formula & symmetry & case & theory & remark & result \\
\hline
cubic SrTaO3 & Pm-3m & lattice parameters set to SrVO3 values & LDA & - & electronic density of states near the Fermi level (within about 0.2 eV) 0.185 states/eV per atom \\
hexagonal WCo3 & P-6m2 & - & r²SCAN & - & electronic density of states near the Fermi level (within about 0.2 eV) 0.940 states/eV per atom; average electron speed at the Fermi level 3.092 10⁵ m/s; spin polarisation near the Fermi level -50.75 %; highest spin moment of any atom 1.964 μB \\
orthorhombic Y5ScIn2O2 & Amm2 & - & SOGGA & - & electronic density of states near the Fermi level (within about 0.2 eV) 0.755 states/eV per atom \\
monoclinic IrNi3Ge2Si2 & Pm & - & WC & - & electronic density of states near the Fermi level (within about 0.2 eV) 0.290 states/eV per atom \\
rhombohedral Ga5N2PSb2 & R3m & under 2.5 GPa pressure & r²SCAN & - & electronic density of states near the Fermi level (within about 0.2 eV) 0.130 states/eV per atom \\
monoclinic NbPt & P2/m & under +1.12% shear between [001] and [010] & r²SCAN & - & electronic density of states near the Fermi level (within about 0.2 eV) 0.531 states/eV per atom; strain energy per atom 0.584 meV per atom; shear stress 1.030 GPa \\
rhombohedral MgLa2CoO6 & R-3 & +1.6% uniaxial deformation along [0001], cell otherwise fixed & SOGGA11 & - & electronic density of states near the Fermi level (within about 0.2 eV) 0.599 states/eV per atom; spin polarisation near the Fermi level -99.81 %; highest spin moment of any atom 0.750 μB; strain energy per atom 1.757 meV per atom; uniaxial tensile stress (negative in compression) 3.561 GPa \\
UIn & P4/mmm & - & LDA & - & electronic density of states near the Fermi level (within about 0.2 eV) 2.096 states/eV per atom; average electron speed at the Fermi level 2.008 10⁵ m/s; spin polarisation near the Fermi level 33.84 % \\
cubic CrFe3S4 & P-43m & - & GGA-PBEsol & doubtful & electronic density of states near the Fermi level (within about 0.2 eV) 0.803 states/eV per atom \\
PtAlIn & P4/nmm & +0.75% uniaxial strain along [100] & GGA-PBEsol & - & electronic density of states near the Fermi level (within about 0.2 eV) 0.386 states/eV per atom; strain energy per atom 0.398 meV per atom; uniaxial tensile stress (negative in compression) 0.790 GPa \\
delafossite PtCoO2 & - & - & r2SCAN+rVV10+SOC & - & electronic density of states near the Fermi level (within about 0.2 eV) 0.113 states/eV per atom \\
orthorhombic TaMnIrNi & Pmmm & lattice parameters set to VMnIrNi values & WC & - & electronic density of states near the Fermi level (within about 0.2 eV) 0.685 states/eV per atom; average electron speed at the Fermi level 3.743 10⁵ m/s; spin polarisation near the Fermi level 3.89 %; highest spin moment of any atom 1.283 μB; magnetocrystalline anisotropy energy (MAE, easy axis positive) -0.166 meV per atom; MCA energy density (+ easy axis, − easy plane) -2.184 MJ/m³ \\
Cu3Au-type Ni3In & - & under +5.4% shear between [110] and [001] & WC & - & electronic density of states near the Fermi level (within about 0.2 eV) 1.197 states/eV per atom; average electron speed at the Fermi level 2.128 10⁵ m/s; spin polarisation near the Fermi level -28.21 %; highest spin moment of any atom 0.171 μB \\
orthorhombic NbO2 & Fmm2 & - & rVV10 & - & electronic density of states near the Fermi level (within about 0.2 eV) 0.549 states/eV per atom; average electron speed at the Fermi level 2.522 10⁵ m/s \\
cubic PuPd3C & Pm-3m & - & r²SCAN & - & electronic density of states near the Fermi level (within about 0.2 eV) 1.458 states/eV per atom; spin polarisation near the Fermi level 55.32 %; highest spin moment of any atom 5.130 μB \\
monoclinic TiNiCu2 & P2_1/m & under biaxial strain of -1% in the (001) plane & SG4 & - & electronic density of states near the Fermi level (within about 0.2 eV) 0.686 states/eV per atom \\
cubic MgTiNi4 & F-43m & - & GGA-PBEsol & - & electronic density of states near the Fermi level (within about 0.2 eV) 0.714 states/eV per atom; G_H 83.79 GPa; Hill Young's modulus E_H 216.6 GPa; C11 256.0 GPa; C12 132.7 GPa; C44 102.9 GPa \\
monoclinic V2Ni7 & C2/m & - & GGA-PBEsol & doubtful: it relaxed to a cell whose proportions differ from the given one's by over 8% & electronic density of states near the Fermi level (within about 0.2 eV) 1.002 states/eV per atom \\
orthorhombic Rh5Al3 & Cmmm & under biaxial strain of +0.5% in the (001) plane & SCAN+rVV10 & - & electronic density of states near the Fermi level (within about 0.2 eV) 0.514 states/eV per atom \\
tetragonal Ga2Mg5Bi & I4/mmm & under biaxial strain of +1.6% in the (001) plane & v2-sregTM & - & electronic density of states near the Fermi level (within about 0.2 eV) 0.406 states/eV per atom \\
tetragonal Cu2Ag & I4/mmm & - & LDA & - & electronic density of states near the Fermi level (within about 0.2 eV) 0.285 states/eV per atom; average electron speed at the Fermi level 10.26 10⁵ m/s \\
monoclinic AsAl3N3Sb & Cm & - & r2SCAN-L & - & electronic density of states near the Fermi level (within about 0.2 eV) 0.054 states/eV per atom \\
cubic AsCu3 & Pm-3m & - & r²SCAN & - & electronic density of states near the Fermi level (within about 0.2 eV) 0.281 states/eV per atom \\
orthorhombic TaCo2Pd & Pmmn & - & PBEsol+SOC & - & electronic density of states near the Fermi level (within about 0.2 eV) 1.049 states/eV per atom; highest spin moment of any atom 0.646 μB; largest absolute orbital contribution to an atom's magnetic moment 0.046 μB \\
tetragonal Ti4FeRh & P4/mmm & ε_[110] = -0.5%, uniaxial & LDA & - & electronic density of states near the Fermi level (within about 0.2 eV) 0.868 states/eV per atom \\
hexagonal TiPdGe & P-62m & +2.4% uniaxial deformation along [0001], cell otherwise fixed & vdW-DF3-opt2 & - & electronic density of states near the Fermi level (within about 0.2 eV) 0.573 states/eV per atom; strain energy per atom 5.214 meV per atom; uniaxial tensile stress (negative in compression) 4.427 GPa \\
orthorhombic Ta2Zn & Fmmm & - & r²SCAN & - & electronic density of states near the Fermi level (within about 0.2 eV) 0.693 states/eV per atom; average electron speed at the Fermi level 4.669 10⁵ m/s \\
orthorhombic Au7Cu & Cmmm & - & HSE & doubtful: it relaxed to a cell whose proportions differ from the given one's by over 8% & electronic density of states near the Fermi level (within about 0.2 eV) 0.213 states/eV per atom \\
trigonal Li3PrBi2 & P-3m1 & - & TASK & - & electronic density of states near the Fermi level (within about 0.2 eV) 0.666 states/eV per atom; spin polarisation near the Fermi level 95.19 %; highest spin moment of any atom 1.994 μB \\
ZrPdNi2Si4 & Pm & - & GGA-PBEsol & - & electronic density of states near the Fermi level (within about 0.2 eV) 0.409 states/eV per atom \\
monoclinic Ba2Zn2Sn & C2/c & lattice parameters set to Ba2Au2Sn values & HISS & - & electronic density of states near the Fermi level (within about 0.2 eV) 0.558 states/eV per atom \\
orthorhombic MgZrPt4Ga2 & Amm2 & - & GGA-PBEsol & - & electronic density of states near the Fermi level (within about 0.2 eV) 0.342 states/eV per atom \\